Compound  Symmetry  Case  measured  Functional  Remark  Result
tin nitride  I-43d, cubic  -  Sn3N4 (γ, spinel, Fd-3m): shear modulus = 64 GPa (nanoindentation)  PET-OMAD-S+D3(BJ) (machine-learned potential)  -  G_VRH 25.29 GPa; Hill-averaged Young's modulus 68.46 GPa; elastic stiffness c11 82.60 GPa; elastic stiffness c12 75.37 GPa; elastic stiffness c44 67.95 GPa; ν_VRH 0.353
ZrMg2GeO6  R3, rhombohedral  -  -  SevenNet-l3i5 (machine-learned potential)  -  G_VRH 73.90 GPa; Hill-averaged Young's modulus 189.0 GPa; elastic stiffness c11 280.4 GPa; elastic stiffness c12 125.3 GPa; elastic stiffness c13 73.24 GPa; elastic stiffness c33 207.1 GPa
IrCo2Si6  P-3m1  -  -  MACE-MPA-0 (machine-learned potential)  -  G_VRH 47.51 GPa; Hill-averaged Young's modulus 131.0 GPa; elastic stiffness c11 255.0 GPa; elastic stiffness c12 142.9 GPa; elastic stiffness c13 141.4 GPa; elastic stiffness c33 260.9 GPa
NiFe2Mn  P3m1, trigonal  -  -  MEAM (force field)  -  G_VRH 53.49 GPa; Hill-averaged Young's modulus 145.0 GPa; elastic stiffness c11 249.0 GPa; elastic stiffness c12 140.2 GPa; elastic stiffness c13 114.3 GPa; elastic stiffness c33 267.8 GPa
CoIrSi2  Pmn2_1, orthorhombic  -  -  MACE-MPA-0 (machine-learned potential)  doubtful: it relaxed to a cell whose proportions differ from the given one's by over 8%  G_VRH 89.98 GPa; Hill-averaged Young's modulus 232.8 GPa; ν_VRH 0.293; longitudinal wave velocity of the polycrystalline aggregate 5.651 km s⁻¹; transverse wave speed cT in a polycrystalline solid 3.055 km s⁻¹; elastic Debye temperature θD 429.2 K
YLiSi2O6  P4/mmm, tetragonal  under 4 GPa  -  PBEsol  -  G_VRH 153.7 GPa; Hill-averaged Young's modulus 384.5 GPa; elastic stiffness c11 431.5 GPa; elastic stiffness c12 154.9 GPa; elastic stiffness c13 190.2 GPa
Al2Ga2B3As7  I-4m2, tetragonal  -  -  PET-MAD-S 1.6 (machine-learned potential)  -  G_VRH 62.38 GPa; Hill-averaged Young's modulus 151.0 GPa; elastic stiffness c11 173.4 GPa; elastic stiffness c12 26.96 GPa; elastic stiffness c13 53.99 GPa; elastic stiffness c33 167.4 GPa
ZnLi2Ge  Cmcm, orthorhombic  -  -  SevenNet-0 (machine-learned potential)  -  G_VRH 18.45 GPa; Hill-averaged Young's modulus 46.76 GPa; ν_VRH 0.268; longitudinal wave velocity of the polycrystalline aggregate 3.961 km s⁻¹; transverse wave speed cT in a polycrystalline solid 2.231 km s⁻¹; elastic Debye temperature θD 287.3 K
BiCuN2  I-42d, tetragonal  -  -  PET-MAD-S 1.6 (machine-learned potential)  -  G_VRH 26.49 GPa; Hill-averaged Young's modulus 74.13 GPa; elastic stiffness c11 128.6 GPa; elastic stiffness c12 112.6 GPa; elastic stiffness c13 116.2 GPa; elastic stiffness c33 170.7 GPa
Ni3Pd2IrFe2  Pmm2, orthorhombic  -  -  PET-OMat-S (machine-learned potential)  -  G_VRH 84.77 GPa; Hill-averaged Young's modulus 206.3 GPa
ordered GaSe0.875S0.125  Pm, monoclinic  -  -  PET-OMAD-S+D3(BJ) (machine-learned potential)  -  G_VRH 23.79 GPa; Hill-averaged Young's modulus 59.31 GPa; ν_VRH 0.247
Sc2Ba2CAs2  P-6m2, hexagonal  -  -  SevenNet-l3i5 (machine-learned potential)  -  G_VRH 17.90 GPa; Hill-averaged Young's modulus 48.39 GPa; elastic stiffness c11 71.87 GPa; elastic stiffness c12 49.55 GPa; elastic stiffness c13 31.99 GPa; elastic stiffness c33 123.3 GPa
ZnEuSi  Immm, orthorhombic  -  -  MACE-MPA-0 (machine-learned potential)  -  G_VRH 34.91 GPa; Hill-averaged Young's modulus 86.07 GPa; ν_VRH 0.233; longitudinal wave velocity of the polycrystalline aggregate 4.060 km s⁻¹; transverse wave speed cT in a polycrystalline solid 2.396 km s⁻¹; elastic Debye temperature θD 280.6 K
CuBiO3  R-3c  -  -  SevenNet-0 (machine-learned potential)  -  G_VRH 31.56 GPa; Hill-averaged Young's modulus 84.98 GPa; elastic stiffness c11 165.5 GPa; elastic stiffness c12 108.3 GPa; elastic stiffness c13 69.74 GPa; elastic stiffness c33 85.83 GPa
A15 Mo3Si  Pm-3n  -  Young's modulus = 304.11 GPa, C11 = 505 GPa (single crystal, nanoindentation), C44 = 130 GPa (single crystal, nanoindentation)  PBE  -  G_VRH 129.8 GPa; Hill-averaged Young's modulus 331.9 GPa; elastic stiffness c11 465.4 GPa; elastic stiffness c12 140.9 GPa; elastic stiffness c44 111.8 GPa; ν_VRH 0.278
lonsdaleite silicon  -  -  Si (Fd-3m): shear modulus = 66.6 GPa (isotropic aggregate from single-crystal elastic data); Si (diamond, Fd-3m): Young's modulus = 160 GPa  r2SCAN  -  G_VRH 68.39 GPa; Hill-averaged Young's modulus 166.1 GPa; elastic stiffness c11 199.8 GPa; elastic stiffness c12 52.94 GPa; elastic stiffness c13 34.98 GPa
WZrK2O6  P4/mmm, tetragonal  -  -  PET-MAD-S 1.6 (machine-learned potential)  -  G_VRH 101.7 GPa; Hill-averaged Young's modulus 251.5 GPa; elastic stiffness c11 391.2 GPa; elastic stiffness c12 90.83 GPa; elastic stiffness c13 54.30 GPa; elastic stiffness c33 279.0 GPa
ordered Cd0.5Zn0.5Te  P3m1, trigonal  -  -  PBE  -  G_VRH 16.22 GPa; Hill-averaged Young's modulus 42.61 GPa; elastic stiffness c11 59.24 GPa; elastic stiffness c12 28.53 GPa; elastic stiffness c13 22.88 GPa
CrCuBaYO5  P4mm, tetragonal  -  -  CHGNet 0.3.0 (machine-learned potential)  -  G_VRH 39.19 GPa; Hill-averaged Young's modulus 103.3 GPa; elastic stiffness c11 209.8 GPa; elastic stiffness c12 120.4 GPa; elastic stiffness c13 54.42 GPa; elastic stiffness c33 91.38 GPa
Zn2Hg2CdS5  Imm2, orthorhombic  -  -  PET-MAD-S 1.6 (machine-learned potential)  -  G_VRH 19.97 GPa; Hill-averaged Young's modulus 54.10 GPa; ν_VRH 0.355; longitudinal wave velocity of the polycrystalline aggregate 3.918 km s⁻¹; transverse wave speed cT in a polycrystalline solid 1.858 km s⁻¹; elastic Debye temperature θD 218.5 K
Ga2La  P6/mmm, hexagonal  keeping the YGa2 lattice  -  MACE-MPA-0 (machine-learned potential)  -  G_VRH 44.53 GPa; Hill-averaged Young's modulus 114.2 GPa; elastic stiffness c11 196.3 GPa; elastic stiffness c12 59.64 GPa; elastic stiffness c13 80.36 GPa; elastic stiffness c33 75.10 GPa
ordered HgS0.5Se0.5  P-4m2, tetragonal  keeping the Cd2SSe lattice  -  CHGNet 0.3.0 (machine-learned potential)  -  G_VRH 7.04 GPa; Hill-averaged Young's modulus 20.23 GPa; elastic stiffness c11 56.12 GPa; elastic stiffness c12 48.67 GPa; elastic stiffness c13 51.47 GPa; elastic stiffness c33 62.19 GPa
yttrium orthoaluminate  R32, rhombohedral  -  -  r2SCAN  -  G_VRH 81.20 GPa; Hill-averaged Young's modulus 212.9 GPa; elastic stiffness c11 333.6 GPa; elastic stiffness c12 160.0 GPa; elastic stiffness c13 124.1 GPa
TmAg2B2C  I4/mmm  -  -  SevenNet-l3i5 (machine-learned potential)  -  G_VRH 21.39 GPa; Hill-averaged Young's modulus 61.26 GPa; elastic stiffness c11 158.2 GPa; elastic stiffness c12 123.4 GPa; elastic stiffness c13 143.6 GPa; elastic stiffness c33 294.7 GPa
SnSi5C6  P3m1, trigonal  -  -  MACE-MPA-0 (machine-learned potential)  -  G_VRH 132.7 GPa; Hill-averaged Young's modulus 325.6 GPa; elastic stiffness c11 390.4 GPa; elastic stiffness c12 115.1 GPa; elastic stiffness c13 78.78 GPa; elastic stiffness c33 461.4 GPa
Ag2CdSiSe4  I-4  -  -  MACE-MPA-0 (machine-learned potential)  -  G_VRH 12.02 GPa; Hill-averaged Young's modulus 33.08 GPa; elastic stiffness c11 58.91 GPa; elastic stiffness c12 39.57 GPa; elastic stiffness c13 38.32 GPa; elastic stiffness c33 51.29 GPa
Al5CuNi  R3m, rhombohedral  -  -  EAM (force field)  -  G_VRH 31.25 GPa; Hill-averaged Young's modulus 83.05 GPa; elastic stiffness c11 144.9 GPa; elastic stiffness c12 69.97 GPa; elastic stiffness c13 55.63 GPa; elastic stiffness c33 96.85 GPa
Al3Mg  Cmmm, orthorhombic  -  -  PET-OMat-S (machine-learned potential)  -  G_VRH 27.42 GPa; Hill-averaged Young's modulus 71.05 GPa; ν_VRH 0.295; longitudinal wave velocity of the polycrystalline aggregate 6.203 km s⁻¹; transverse wave speed cT in a polycrystalline solid 3.342 km s⁻¹; elastic Debye temperature θD 425.4 K
AlLuGa2O6  R3, rhombohedral  -  -  MACE-MPA-0 (machine-learned potential)  -  G_VRH 76.91 GPa; Hill-averaged Young's modulus 201.5 GPa; elastic stiffness c11 325.6 GPa; elastic stiffness c12 162.1 GPa; elastic stiffness c13 100.2 GPa; elastic stiffness c33 246.9 GPa
ZrSiC2  P6_3mc, hexagonal  -  -  PET-OMat-S (machine-learned potential)  -  G_VRH 55.22 GPa; Hill-averaged Young's modulus 148.7 GPa; elastic stiffness c11 261.6 GPa; elastic stiffness c12 98.86 GPa; elastic stiffness c13 123.2 GPa; elastic stiffness c33 242.4 GPa
CuTi  P-6m2, hexagonal  -  CuTi (amorphous): Young's modulus = 100 GPa  EAM (force field)  doubtful: it relaxed to a cell whose proportions differ from the given one's by over 8%  G_VRH 33.44 GPa; Hill-averaged Young's modulus 89.94 GPa; elastic stiffness c11 137.1 GPa; elastic stiffness c12 93.67 GPa; elastic stiffness c13 55.73 GPa; elastic stiffness c33 184.4 GPa
PbCdPF  P4/nmm  on the lattice of CaCdPF  -  rVV10  -  G_VRH 31.46 GPa; Hill-averaged Young's modulus 84.34 GPa; elastic stiffness c11 146.4 GPa; elastic stiffness c12 66.27 GPa; elastic stiffness c13 71.64 GPa